DFT results

* CGe3 (P3m1), neutral vacant Ge site (next to 1 C), calculated in a cell of 36 atoms: DFT (LDA) largest displacement magnitude among host-lattice atoms 0.528 Å
* A7 Sb, neutral interstitial N atom, calculated in a cell of 32 atoms: DFT-PBE largest displacement magnitude among host-lattice atoms 0.598 Å
* BaEuSi4 (P-3m1), neutral interstitial H atom, calculated in a cell of 24 atoms: DFT-PBE largest displacement magnitude among host-lattice atoms 0.249 Å
* N2SiZn (R3m), neutral interstitial H atom, calculated in a cell of 28 atoms: PBE+D3(BJ) largest displacement magnitude among host-lattice atoms 0.240 Å
* ZrSi2 (Cmcm), neutral B interstitial, 30-atom cell: DFT (r2SCAN) largest displacement magnitude among host-lattice atoms 0.270 Å
* As4CaMgZn4 (P-1), neutral As self-interstitial, calculated in a cell of 30 atoms: DFT-PBEsol largest displacement magnitude among host-lattice atoms 0.643 Å
* cuprite (Cu2O), neutral vacant Cu site, calculated in a cell of 24 atoms: DFT-PBEsol largest displacement magnitude among host-lattice atoms 0.164 Å
* ordered WS0.25Se1.75 (P3m1), neutral interstitial H atom, calculated in a cell of 36 atoms: PBE+D3(BJ) largest displacement magnitude among host-lattice atoms 0.048 Å
* AlIn2P3 (P3m1), neutral interstitial F atom, calculated in a cell of 24 atoms: DFT (r2SCAN) largest displacement magnitude among host-lattice atoms 0.339 Å
* cubic CdSe (F-43m), neutral Cd self-interstitial, calculated in a cell of 32 atoms: DFT (r2SCAN) largest displacement magnitude among host-lattice atoms 0.222 Å
* CdPt2Sn (P-6m2), neutral Sn self-interstitial, calculated in a cell of 32 atoms: DFT-PBE largest displacement magnitude among host-lattice atoms 2.404 Å
* K6O7Si2 (P2_1/c), neutral interstitial H atom, calculated in a cell of 30 atoms: DFT (r2SCAN) largest displacement magnitude among host-lattice atoms 0.220 Å
* A15 AlMo3, neutral interstitial C atom, calculated in a cell of 32 atoms: DFT-PBEsol largest displacement magnitude among host-lattice atoms 0.362 Å
* delafossite CuO2Sc (R-3m), neutral vacant O site, calculated in a cell of 28 atoms: DFT-PBE largest displacement magnitude among host-lattice atoms 0.357 Å
* ordered Sn0.5Ge0.25Si0.25O2 (Cmm2), neutral vacant O site (site 2 of 4), calculated in a cell of 24 atoms: DFT-PBE largest displacement magnitude among host-lattice atoms 0.611 Å
* InLu3N4 (C2/m), neutral N self-interstitial, calculated in a cell of 32 atoms: DFT-PBEsol largest displacement magnitude among host-lattice atoms 0.501 Å